Formula & Space group & System & Method & Remark & Mean electron effective mass [electron masses] \\
\hline
Li7NbAs4 & C2/c & - & DFT-PBEsol & - & 0.82 \\
Sc$_{3}$GaZn$_{2}$O$_{8}$ & Cm & lattice parameters set to Zn$_{2}$GaAl$_{3}$O$_{8}$ values & DFT-PBE & - & 0.45 \\
rutile hafnium dioxide & - & - & WC & - & 0.71 \\
Zn$_{3}$MgO$_{4}$ & Amm2 & - & DFT-PBE & - & 0.22 \\
Hf$_{2}$CaSrO$_{6}$ & I-42m & biaxial ε$_{∥}$ = -3.6%, (001) plane & GLLB-SC & - & 1.05 \\
GaInN$_{2}$ & P3m1 & [0001] axis strained uniaxially by +0.5% & revPBE & - & 0.06 \\
VTa$_{3}$O$_{10}$ & Amm2 & shear strain of +3% between the [001] and [100] directions & DFT-PBEsol & doubtful & 1.46 \\
In5AlP6 & Cm & -1% uniaxial strain along [001] & DFT-PBEsol & - & 0.08 \\
SnZrO$_{4}$ & C2 & biaxial ε$_{∥}$ = +1.5%, (001) plane & DFT-r2SCAN & - & 0.73 \\
Ga$_{4}$InN$_{5}$ & I-4m2 & - & revPBE+D3(BJ) & - & 0.11 \\
Cs2Cu2TiSe4 & P42/mcm & - & DFT-PBEsol & - & 0.78 \\
Mo$_{2}$S$_{3}$Se & P3m1 & biaxial ε$_{∥}$ = +1.5%, (0001) plane & GFN1-xTB (tight binding) & doubtful: it relaxed to a cell whose proportions differ from the given one's by over 8% & 0.79 \\